Simulation summary

r2SCAN run on regular O atom near the interface of amorphous SiO2 on rutile SnO2(101), 0.3 Å into the rutile SnO2 from interface 1, total charge +1, reaction: O-H → H on another O, sought towards the channel's middle (remark: one path at one site in one model; the reactants have a lower arrangement; only H's modes are counted; not checked against measurements) finished: vibrational zero-point term in the forward activation barrier for ¹H = -0.148 eV, zero-point energy of the transition state minus that of the reactant state, with deuterium = -0.105 eV, ZPVE correction to the reverse reaction barrier with H = -0.141 eV, zero-point energy correction to the reverse barrier for deuterium = -0.100 eV, zero-point energy correction to the reaction energy, with hydrogen = -0.007 eV, ZPE correction to ΔE_rxn with D in place of H = -0.005 eV
r2SCAN+rVV10 with HSE06 band edges run on In3AlAs4 (P-43m), Pb on Al's site, an ordered alloy (remark: a further charge may be stable; this method missed its lab check) finished: highest stable charge state = 1 e, lowest thermodynamically stable charge state = 0.00 e
harmonic transition-state theory on optB88-vdW//rev-vdW-DF2 run on the reaction Ru(acac)3* → Ru(CH3C(O)CC(CH3)O)(acac)2* + H* on Al-terminated RuAl(100) precovered with 2.5 CH3 per nm², 1.61 nm² cell, acac: acetylacetonate (remark: the same calculation in rev-vdW-DF2 missed its lab check on clean surfaces' barriers; any barrier to entering the layer is left out; may be too fast, as any rise to the separated fragments isn't counted) finished: decadic logarithm of the reactive sticking coefficient at 300 °C in the absence of blocking by the layer = 0.0
rev-vdW-DF2 run on the reaction Co(CH2CHCH2)(CO)3* → Co(CH2CHCH2)(CO)2* + CO* on Co/Si-terminated CoSi(100) precovered with 5.1 CH3 per nm², 1.56 nm² cell finished: dTS(Co-C), breaking bond = 2.52 Å, abs(ν_imag) at the TS, rigid slab = 151 1/cm, q_ads(TS), net Bader charge = -0.54 e, ΔZPE‡ (forward) = -0.03 eV